With WC, we obtain for HfWO4 (I41md) (remark: doubtful: it includes the strain energy of another functional's geometry) a ΔE<sub>f</sub> of -2.7 eV/atom.
With WC, we obtain for a (10-10)-oriented surface of Au<sub>5</sub>Cu (P-62m) (t<sub>film</sub> = 8.5 Å) (remark: doubtful) a DOS near E<sub>F</sub> (about ±0.2 eV) of 0.301 states/eV per atom.